formula & symmetry & case & functional & remark & result \\
\hline
ZnO & - & Cu$_{\mathrm{Zn}}$-N$_{\mathrm{O}}$ complex, lowest-energy configuration for each charge state & r²SCAN & not checked against measurements & relaxation volume ΔV$_{rel}$ of the +2 charge state, Fermi energy at the valence band edge 17.8 Å3; ΔV$_{rel}$ (q = +2, E$_{F}$ = E$_{C}$) 21.1 Å3; dE_f/dε_∥ ((001) biaxial strain, tension positive, charge state +2, E$_{F}$ = E$_{VBM}$) -289 meV/%; lowest slope of formation energy vs. tensile strain among defect orientations, uniaxial stress along [100], charge +2, Fermi level at the valence band maximum -86 meV/%; formation energy change per unit tensile strain under [100] uniaxial stress, highest value over orientations, q = +2, E$_{F}$ at the valence band maximum -57 meV/% \\
alpha-Al2O3 & R-3c & C on O's site next to F on O's site, in its lowest form at each charge & r²SCAN & the spin is unsure; not checked against measurements & relaxation volume ΔV$_{rel}$ of the +1 charge state, Fermi energy at the valence band edge 7.0 Å3; ΔV$_{rel}$ (q = +1, E$_{F}$ = E$_{C}$) 15.0 Å3 \\
AlN & - & Li$_{\mathrm{Al}}$-S$_{\mathrm{N}}$ complex, lowest-energy configuration for each charge state & DD-r2SCAN & not checked against measurements & relaxation volume ΔV$_{rel}$ of the -1 charge state, Fermi energy at the valence band edge 12.8 Å3; ΔV$_{rel}$ (q = -1, E$_{F}$ = E$_{C}$) 5.8 Å3; dE_f/dε_∥ ((001) biaxial strain, tension positive, charge state -1, E$_{F}$ = E$_{VBM}$) -377 meV/%; lowest slope of formation energy vs. tensile strain among defect orientations, uniaxial stress along [100], charge -1, Fermi level at the valence band maximum -141 meV/%; formation energy change per unit tensile strain under [100] uniaxial stress, highest value over orientations, q = -1, E$_{F}$ at the valence band maximum -131 meV/% \\
4H-SiC & P63mc & Mg on Si's site next to O on C's site, in its lowest form at each charge & DD-r2SCAN & not checked against measurements & relaxation volume ΔV$_{rel}$ of the -1 charge state, Fermi energy at the valence band edge 7.2 Å3; ΔV$_{rel}$ (q = -1, E$_{F}$ = E$_{C}$) 6.8 Å3; dE_f/dε_∥ ((001) biaxial strain, tension positive, charge state -1, E$_{F}$ = E$_{VBM}$) -109 meV/%; lowest slope of formation energy vs. tensile strain among defect orientations, uniaxial stress along [100], charge -1, Fermi level at the valence band maximum -53 meV/%; formation energy change per unit tensile strain under [100] uniaxial stress, highest value over orientations, q = -1, E$_{F}$ at the valence band maximum -24 meV/% \\
monoclinic HfO$_{2}$ & - & C$_{\mathrm{O}}$-Lu$_{\mathrm{Hf}}$ complex, lowest-energy configuration for each charge state & DD-r2SCAN & not checked against measurements & relaxation volume ΔV$_{rel}$ of the +2 charge state, Fermi energy at the valence band edge 1.1 Å3; ΔV$_{rel}$ (q = +2, E$_{F}$ = E$_{C}$) 3.6 Å3 \\
baddeleyite (ZrO$_{2}$) & - & Cl$_{\mathrm{O}}$-Sr$_{\mathrm{Zr}}$ complex, lowest-energy configuration for each charge state & DD-r2SCAN & not checked against measurements & relaxation volume ΔV$_{rel}$ of the -2 charge state, Fermi energy at the valence band edge 18.6 Å3; ΔV$_{rel}$ (q = -2, E$_{F}$ = E$_{C}$) 18.0 Å3 \\
WN & Pm-3m & B migration by the interstitial mechanism, at the highest saddle for diffusion in three dimensions, B next to 1 N & r²SCAN & rough, from a coarse k-mesh & Ω$_{rel}$ 9.9 Å3 \\
GaN & - & Sc$_{\mathrm{Ga}}$-H$_{\mathrm{i}}$ complex, lowest-energy configuration for each charge state & r²SCAN & not checked against measurements & relaxation volume ΔV$_{rel}$ of the +1 charge state, Fermi energy at the valence band edge 8.8 Å3; ΔV$_{rel}$ (q = +1, E$_{F}$ = E$_{C}$) 14.6 Å3; dE_f/dε_∥ ((001) biaxial strain, tension positive, charge state +1, E$_{F}$ = E$_{VBM}$) -211 meV/%; lowest slope of formation energy vs. tensile strain among defect orientations, uniaxial stress along [100], charge +1, Fermi level at the valence band maximum -88 meV/%; formation energy change per unit tensile strain under [100] uniaxial stress, highest value over orientations, q = +1, E$_{F}$ at the valence band maximum -63 meV/% \\